Q: What does optB86b-vdW give for ScMn4Al8 [C2/m]?
A: The DOS near E_F (about ±0.4 eV) is 0.665 states/eV per atom.

Q: What does PBEsol give for TiNbWAl9 [Cm]?
A: The DOS near E_F (about ±0.4 eV) is 0.274 states/eV per atom.

Task: estimate the PET-OMat-S (machine-learned potential) result for a neutral tantalum antisite on the niobium site (TaNb) (6-fold site) in Ta2Nb3C4 [C2/m] (27-atom cell, chemical potentials of the pure elements).
Answer: E_f -0.3 eV

Q: What does PBEsol give for Fr4K2I5Cl [P-3m1]?
A: The formation enthalpy is -1.6 eV per atom.

Q: What does v2-sregTM give for a neutral missing sulfur atom (VS) in Ti6CoS2 [P31m] (cell size N_atoms = 27)?
A: The DOS near E_F (about ±0.4 eV) is 0.930 states/eV per atom.

Task: estimate the PBEsol result for Ca2Zn3 [P4/mbm].
Answer: cell parameter a 7.013 angstrom and c lattice constant 4.553 angstrom

Task: estimate the PET-OMat-S (machine-learned potential) result for the (110) surface plane of MgPtIn [F-43m] (13.4 Å thick film).
Answer: surface energy 0.8 J/m2

Task: estimate the MACE-MPA-0 (machine-learned potential) result for CrW5B8 [C2].
Answer: cell volume per atom 9 Å^3/atom

Q: What does r2SCAN+D3(BJ)-ATM give for a neutral aluminum antisite on the ruthenium site (AlRu) (next to 6 Al, 2 P and 6 Ru) in Ru6Al5P [Immm] (cell size N_atoms = 24)?
A: The DOS near E_F (about ±0.4 eV) is 0.256 states/eV per atom.

Task: estimate the PBEsol result for a neutral missing oxygen atom (VO) (4-fold site) in ZnSiO3 [Pnma] (40-atom cell, chemical potentials of the pure elements).
Answer: E_f 5.5 eV

Task: estimate the PET-OMat-S (machine-learned potential) result for the (11-20) surface plane of CsScS2 [R3m] (5.7 Å thick film).
Answer: surface energy 0.4 J/m2

Task: estimate the HISS+SOC result for the (110) surface plane of La2AuGe [Fm-3m] (5.3 Å thick film).
Answer: computed band-gap energy 0.0 eV

Task: estimate the HSE06 result for a neutral V vacancy in SrTiVO5 [C2/c] (32-atom cell).
Answer: DOS near E_F (about ±0.4 eV) 0.072 states/eV per atom, electron spin polarization in an energy window around E_F -99.98 %, net spin magnetisation per cell 1 μ_B and maximum local spin moment 0.259 μ_B

Q: What does r2SCAN give for a neutral native arsenic interstitial (As_i) in La2Ir4CuAs3 [P-4m2] (30-atom cell, chemical potentials of the pure elements)?
A: The E_f is 2.8 eV.

Task: estimate the HSE06 result for the (010) surface plane of Mg2GeSiO6 [P21/c] (5.0 Å thick film).
Answer: average nearest-neighbor distance ⟨d_NN⟩ 1.782 angstrom, z_max − z_min of the slab's atomic positions 4.395 angstrom and shortest interatomic contact 1.641 angstrom

Q: What does r2SCAN+rVV10 give for a neutral Ga vacancy in MnIrPtGa [I-4m2] (32-atom cell, from the pure elements) (remark: doubtful: it includes the strain energy of another functional's geometry)?
A: The E_f is 2.9 eV.

Task: estimate the r2SCAN result for a neutral aluminum antisite on the nickel site (AlNi) in TiRuNiAl [F-43m] (cell size N_atoms = 32).
Answer: DOS near E_F (about ±0.4 eV) 0.650 states/eV per atom

Q: What does r2SCAN+rVV10 give for alpha-Li2IrO3 [C2/m]?
A: The formation enthalpy is -1.6 eV per atom.

Task: estimate the PBEsol result for Zr3Rh2AuAl3 [P-62m] (remark: without LO-TO splitting).
Answer: highest phonon wavenumber at q = 0 (without LO–TO splitting) 332 cm^-1

Q: What does rVV10 give for a sheet of Sn2Te3 [R-3m] (2 layers) (remark: doubtful)?
A: The cleavage energy E_cl is 0.5 J/m2.

Task: estimate the AM05 result for a neutral missing indium atom (VIn) in InAl3P3Sb [R3m] (cell size N_atoms = 32) (remark: doubtful: the moment doesn't fit the electron count, so bands are partly filled on this k-mesh).
Answer: computed largest E_g near the Fermi energy 0.761 eV and computed highest occupied to lowest unoccupied eigenvalue gap 0.000 eV

Task: estimate the MEAM (force field) result for the (001) surface plane of MoPd12 [Im-3] (11.0 Å thick film).
Answer: surface energy 1.4 J/m2

Q: What does PBEsol give for Mg4AgIn5 [P4/mmm]?
A: The DOS near E_F (about ±0.2 eV) is 0.342 states/eV per atom, the Voigt–Reuss–Hill shear modulus is 13.71 GPa, the VRH-averaged elastic modulus E is 37.62 GPa, the single-crystal elastic constant C11 is 76.87 GPa, the single-crystal elastic constant C12 is 27.92 GPa and the single-crystal elastic constant C13 is 37.77 GPa.

Task: estimate the HSE06 result for the (110) surface plane of Sr3Pt4Ge2 [C2/m] (7.9 Å thick film) (remark: doubtful: it includes the strain energy of another functional's geometry).
Answer: surface energy 0.9 J/m2